α-cristobalite SiO₂(101) surface with 4.9 single silanol groups/nm², reaction O-GeMe3* + H → O-GeMe2* + CH4 (ligand's removal by a hydrogen atom; following O-H* + GeMe4 → O-GeMe3* + CH4; the grafted Ge is bonded to one O of the surface), computational cell spanning 1.63 nm^2
functional: transition-state theory on rev-vdW-DF2//r²SCAN+rVV10
remark: not checked against measurements
base-10 logarithm of the forward reaction rate (s⁻¹ per vacant site) for the gaseous reactant at 1 Torr and 100 °C: -0.7
base-10 logarithm of the forward reaction rate (s⁻¹ per vacant site) for the gaseous reactant at 1 Torr and 200 °C: 0.5
base-10 logarithm of the forward reaction rate (s⁻¹ per vacant site) for the gaseous reactant at 1 Torr and 300 °C: 1.3
base-10 logarithm of the forward reaction rate (s⁻¹ per vacant site) for the gaseous reactant at 1 Torr and 400 °C: 1.8